Simulation summary

Compound & Space group & expt. & Theory & G [GPa] & Modulus of elasticity in tension [GPa] \\
\hline
AgNi$_2$PdO$_4$ & C2/m & - & DFT (r2SCAN) & 54 & 148 \\
Mg$_4$CuAg$_3$Sb$_4$ & Cc & - & DFT (r2SCAN) & 25 & 67 \\
CsHTe & I4/m & - & r2SCAN+rVV10 & 9 & 23 \\
tetragonal thallium monoselenide & I4/mcm & - & r2SCAN+rVV10 & 15 & 39 \\
TiPd3 & P63/mmc & - & DFT (PBEsol) & 74 & 198 \\
SrCuGa3 & I4mm & - & DFT (LDA) & 42 & 106 \\
PbSn$_2$Po$_3$ & I4/mmm & - & r2SCAN+rVV10 & 27 & 68 \\
CsTlCu$_2$O$_2$ & P$\bar{4}$ & - & r2SCAN+U & 7 & 19 \\
GeSi$_4$Se$_4$S$_2$ & I$\bar{4}$m2 & - & DFT (r2SCAN) & 26 & 64 \\
YTi$_3$O$_6$ & Ia$\bar{3}$ & - & r2SCAN+U & 63 & 170 \\
KMgHF$_2$ & P2/m & - & r2SCAN+rVV10 & 46 & 110 \\
Ni2Cu8Al & I4/mmm & - & DFT (r2SCAN) & 62 & 165 \\
Sc$_2$HfB$_4$N & R$\bar{3}$m & - & DFT (r2SCAN) & 206 & 469 \\
Ir$_3$Sn$_2$Bi & P$\bar{6}$2m & - & DFT (r2SCAN) & 79 & 204 \\
Ni$_2$SiO$_4$ (nickel orthosilicate) & Pnma & shear modulus = 80 GPa (olivine, single crystal, 298 K, isotropic average) & r2SCAN+U & 81 & 208 \\
CuMgVO$_4$(OH) & P2$_1$2$_1$2$_1$ & - & DFT (r2SCAN) & 44 & 115 \\
LiCaYPd$_2$ & Pnma & - & DFT (PBEsol) & 22 & 60 \\
K6AlO3 & P-1 & - & DFT (r2SCAN) & 4 & 10 \\
ordered GaTe$_{0.25}$Se$_{0.75}$ & P3m1 & - & r2SCAN+D4 & 18 & 45 \\
GdSiBO5 & P21/c & - & DFT (r2SCAN) & 84 & 213 \\
Cu2Al3 & P-3m1 & - & DFT (r2SCAN) & 65.3 & 165 \\
Fe$_2$Co & Cmcm & - & DFT (r2SCAN) & 107 & 271 \\
Bi2MoO6 & Pca21 & - & DFT (PBEsol) & 47 & 106 \\
LiMoO3 & R3c & - & r2SCAN+rVV10 & 102 & 249 \\